Computed values

hydroxylated m-HfO2(-111) with terminal and bridging OH coverages of 2.3 and 2.3 nm⁻², Hf atom (in C2H7HfNO; bonded to O and N, and to 3 O of the surface) of the adsorbed product of the step (O)2Hf(NMe2)2* + H2O → (O)2Hf(NMe2)(OH)* + HNMe2 (earlier: Hf(NMe2)4 binds at O-H and loses NMe2 as HNMe2, then the grafted group loses NMe2 as HNMe2 to another O-H), adsorbed at an areal density of 0.76/nm² by r2SCAN ΔSCF on r2SCAN+rVV10 geometries (remark: its lab check passed, but had no case like this; its calibration, in a metal, may not carry over; the product may have lower forms; less sure for a transition metal in a compound) → Hf 4f7/2 BE (vs. E_vac of the adsorbate-free surface, one-point calibration to experiment) 20.95 eV